Computed values

crystal, functional, remark, log10 of the thermal desorption rate constant k_des in s⁻¹ at 200 °C, log10 of the thermal desorption rate constant k_des in s⁻¹ at 300 °C, log10 of the thermal desorption rate constant k_des in s⁻¹ at 400 °C
"P(CH₃)₃ adsorbed on the Al/Cu-terminated (001) surface of η2-CuAl, indexed with b < c < a", detailed balance with unit sticking on r2SCAN+rVV10//rev-vdW-DF2, the same calculation in rev-vdW-DF2 missed its lab check on binding energies, 1.0, 3.6, 5.4
O2 adsorbed on Al-terminated NiAl(100), detailed balance with unit sticking on r2SCAN+rVV10//rev-vdW-DF2, "the same calculation in rev-vdW-DF2 missed its lab check on binding energies; some starts fell apart, so it may be short-lived", -25.2, -18.1, -13.1